Calculated properties

Task: estimate the r2SCAN meta-GGA result for chalcopyrite AlAgSe2.
Answer: ε_∞ (r2SCAN) 6.12

Task: estimate the r2SCAN meta-GGA result for Zr3C2 (C2/m, #12).
Answer: elastic shear modulus 114 GPa and Young's modulus E 279 GPa

Task: estimate the r2SCAN meta-GGA result for CuTi3S (Cmcm, #63).
Answer: density 5.11 g/cm^3, ΔE vs. competing phases 151 meV atom⁻¹, cohesive energy (E_coh) 4.81 eV/atom and DOS at the Fermi level 0.88 per eV per atom

Q: What does r2SCAN+rVV10 give for Y5P4S (I4/mmm, #139)?
A: The density is 4.46 g/cm^3, the ΔE vs. competing phases is 18 meV atom⁻¹, the cohesive energy (E_coh) is 5.91 eV/atom and the DOS at the Fermi level is 0.16 per eV per atom.